1. model SiOCH: methylated a-SiO2, 2.8 Si-CH3 nm⁻², 1.4 OH nm⁻², inhibitor layer of (dimethylamino)dimethyl(3,3,3-trifluoropropyl)silane (bound by SiMe2(C2H4CF3)(NMe2) + H* → SiC5H10F3* + C2H7N), 1.45 nm² surface unit cell: optB88-vdW//r2SCAN+rVV10 (remark: r2SCAN+rVV10 missed its lab check on layers' densities and losses; another form might fill its gaps; one patch of a glass that a learned potential made; the slab may have a lower form) areal density at saturation (limit: no sites left, or further molecules bound more than 0.5 eV less strongly than the first) 0.7 molecules per nm²
2. bare Cu(111), inhibitor layer of acetic acid (bound by AcOH → C2H3O2* + ½ H2), 1.48 nm² cell: rev-vdW-DF2//r2SCAN+rVV10 (remark: r2SCAN+rVV10 missed its lab check on layers' densities and losses) areal density at saturation (limit: no sites left, or further molecules bound more than 0.5 eV less strongly than the first) 6.7 molecules per nm²